DFT results

diffusion Monte Carlo on cohesion (with LDA's fixed nodes) run on CsSc(SeO4)2 in P-3 finished: cohesive energy E_coh from diffusion quantum Monte Carlo = 4.34 eV per atom